Calculated properties

r2SCAN+U predicts that CuO (space group C2/c) has an energy above competing phases of 46 meV/atom.